Compound  Symmetry  System  Method  Remark  Highest optical phonon frequency at Γ [cm^-1]
ScGaN2  #160  using the ScInN2 cell parameters  PBE  without LO-TO splitting  521